At the DFT (r2SCAN) level, interstitial N in Pd3Zr25Ge12 [Ama2] shows a binding energy of a single interstitial N atom of 4.36 eV, a partial atomic volume of a single added N atom of -1.2 Å3 and a net cell magnetic moment change ΔM for one added N atom of 0.78 μB.